## methylated a-SiO₂ (SiOCH model) with 2.8 Si-CH₃ and 1.4 OH per nm², reaction RuCpEt(CO)2 → Ru(C5H5)Et(CO)* + CO (RuCpEt(CO)2 = dicarbonyl(cyclopentadienyl)(ethyl)ruthenium), 1.45 nm² cell
r2SCAN+rVV10 results
remark: one patch of a glass that a learned potential made; the slab may have a lower form
Bader charge of the reacting O atom at the transition state: -1.47 e
Bader charge of the reacting Ru atom at the transition state: 0.86 e
Bader charge of the reacting C atom at the transition state: 0.94 e

## amorphous In-Ga-Zn-O (In:Ga:Zn = 1:1:2), O atom (bonded to 1 In, 1 Ga and 1 Zn; 2.49 Å from the defect) at an O vacancy holding one H (charge +1; as H on metal; the missing O was bonded to 1 In, 1 Ga and 1 Zn; nearest metals Ga at 1.6 Å, In at 2.1 Å, Zn at 2.4 Å, Zn at 3.2 Å and Zn at 3.3 Å)
HSE06 on r2SCAN geometries results
remark: such values missed their lab check; a learned potential made the glass
quadrupole coupling C_Q of ¹⁷O: 5.82 MHz

## SiBCN glass (H atomic fraction 8%, model stoichiometry Si₂₈B₂₄N₅₄C₈H₁₀), one CH4 molecule, at one cell's bottleneck, in a ring of 3 Si, 4 B, 1 C and 6 N atoms, centred 1.37 Å from the nearest atom of the undisturbed glass, closest contact H to H 1.90 Å
transition-state theory on r2SCAN+rVV10 results
remark: not checked against measurements; the glass is a bond-switching model; for the intact gas, which may also react with the glass; uncertain by an order of magnitude or more; a real film may be far more permeable
log10 of the permeability in mol/(m s Pa) (that cell's, dilute gas, 200 °C): -46.8
log10 of the permeability in mol/(m s Pa) (that cell's, dilute gas, 400 °C): -37.5

## gas-phase reaction AsH2(OtBu) → AsH2 + OtBu
a collision-limit estimate on r2SCAN-D4//PBE0-D3(BJ) results
remark: not checked against measurements
log10 of an upper bound on the high-pressure rate constant in s⁻¹ (200 °C): -9.3
log10 of an upper bound on the high-pressure rate constant in s⁻¹ (300 °C): -4.5
log10 of an upper bound on the high-pressure rate constant in s⁻¹ (400 °C): -1.1

## reduced-density amorphous InGaZnO₄ (ρ = 5.53 g cm⁻³), Ga atom (bonded to 4 O; 3.42 Å from the defect) (the lower in shift of 2 such) at interstitial H (charge +1; as a hydroxyl; nearest metals Ga at 2.3 Å, Zn at 2.6 Å, Zn at 2.7 Å, Ga at 2.9 Å and In at 3.1 Å)
r²SCAN results
remark: not checked against measurements; a learned potential made the glass; without the cell's charged background, about 0.2 eV higher per unit of positive charge; with the core hole its sign may differ
initial-state Ga 1s binding-energy shift (relative to its element's mean in the defect-free film): 0.22 eV
initial-state Ga 1s binding-energy shift (relative to the same atom without the defect): 0.07 eV

## bromellite (BeO), Mo_Be
DD-RSH-CAM results
distance from the Mo atom to its nearest neighbour, O (charge +4): 1.74 Å
displacement of the Mo atom from the lattice site (charge +4): 0.21 Å
distance from the Mo atom to its nearest neighbour, O (charge +3): 1.74 Å
displacement of the Mo atom from the lattice site (charge +3): 0.28 Å
distance from the Mo atom to its nearest neighbour, O (charge +2): 1.86 Å
displacement of the Mo atom from the lattice site (charge +2): 0.25 Å

## bond scission in Si₃H₈* to give SiH₃SiH₂* and SiH₃* on ZrSi₂(021) with Si termination (axis convention c < a < b)
rev-vdW-DF2 results
remark: the saddle is mainly another motion than the bond's breaking
Si-Si distance in the transition state (breaking bond): 2.37 Å
magnitude of the transition state's imaginary frequency (rigid slab): 22 cm-1
net Bader charge on the adsorbate in the transition state: -0.26 e
zero-point correction to the forward barrier: -0.05 eV

## amorphous HfO₂ with 6.7 OH per 100 Å² of surface, pentanenitrile adsorbed, 1.19 nm² cell, gas at 10 Pa
transition-state theory on ωB97M-V//r2SCAN+rVV10 results
remark: not checked against measurements; one patch of a glass that a learned potential made
log10 of the equilibrium fractional coverage by the intact molecule, ignoring reactions (250 °C): -2.6

## gas-phase reaction BCl3 + NH3 → BCl2(NH2) + HCl
CCSD(T)//PBE0-D3(BJ) results
remark: not checked against measurements; the barrier from the reactants' complex may be much higher
activation enthalpy at 298 K (one step, from separated reactants): 23.7 kJ/mol

## Si3Ge (P-4m2) with Ga on 1.04% of the Si sites (3.8×10²⁰ cm⁻³), ordered alloy, periodic array of neutral dopants, site beside 2 Si and 2 Ge, at the undoped r2SCAN lattice, site symmetry mm2, no spin-orbit coupling
r²SCAN results
remark: not checked against measurements; another form is close in energy, and other methods may prefer it
energy of the conduction valley at 0.33 of the way from Γ to Z relative to the band edge (undoped host): 0.189 eV
change on doping in the energy of the conduction valley at 0.33 of the way from Γ to Z relative to the band edge: 0.000 eV

## gas-phase ion-pair formation e⁻ + AlCl2(NHtBu) → AlCl2⁻ + NHtBu⁺ (rearranged) + e⁻
ωB97M-V//ωB97X-D3(BJ) results
remark: not checked against measurements
thermochemical threshold energy at 0 K: 6.85 eV

## HCl* → Cl* + H* on Cl-precovered Rh(111) (4.0 Cl atoms/nm²), 1.01 nm² cell
rev-vdW-DF2 results
remark: the saddle is mainly another motion than the bond's breaking
Cl-H distance in the transition state (breaking bond): 1.34 Å
magnitude of the transition state's imaginary frequency (rigid slab): 138 cm-1
net Bader charge on the adsorbate in the transition state: 0.01 e
zero-point correction to the forward barrier: -0.05 eV

## gaseous NbF2Cl, name: chlorodifluoroniobium
B2GP-PLYP-D3(BJ)//ωB97X-D3(BJ) results
remark: not checked against measurements; a ground state's spin is unsure
adiabatic electron affinity: 1.26 eV
anion vertical detachment energy: 1.80 eV

## bare C54-TiSi₂(001) slab, reaction Ru(tmm)(CO)3 → Ru(tmm)(CO)2* + CO* (Ru(tmm)(CO)3 = tricarbonyl(trimethylenemethane)ruthenium) at a full inhibitor layer of pyridine (bound by pyridine → C5H4N* + H*; 3.8 per nm²), less one molecule per cell,, 1.57 nm² cell, gas at 10 Pa
transition-state theory on r2SCAN+rVV10 results
remark: not checked against measurements; from a constrained structure, not a true saddle; the slab has a lower form; the top may be a constrained point on the way into the layer; with estimated vibrations
log10 of the net rate per site in s⁻¹, ignoring competing reactions (150 °C): -25.8
log10 of the net rate per site in s⁻¹, ignoring competing reactions (250 °C): -21.3
log10 of the net rate per site in s⁻¹, ignoring competing reactions (350 °C): -18.2

## gaseous Au(NH3)⁻, singlet, in loosely held pieces, anion of: amminegold
ωB97X-D3(BJ) results
zero-point energy: 0.965 eV
lowest harmonic wavenumber: 93 cm-1
highest harmonic wavenumber: 3594 cm-1

## wurtzite-type Al₀.₇₅Sc₀.₂₅N with boron substituted on 8.33% of the cation sites, (0001) film at +1% biaxial strain, one quasi-random Al32Sc12B4N48 cell, single domain
r2SCAN+rVV10 results
remark: not checked against measurements
elastic constant C11: 293 GPa
elastic constant C12: 132 GPa
elastic constant C13: 121 GPa
elastic constant C33: 221 GPa
elastic constant C44: 107 GPa